Simulation summary

AuUSb2 (P4/nmm), +3% biaxial strain parallel to (001), zero out-of-plane strain; r2SCAN+SOC; density of states within about 0.4 eV of the Fermi level: 0.729 states/eV per atom; largest spin moment on one atom: 2.425 μB; largest orbital moment on one atom, in size: 1.840 μB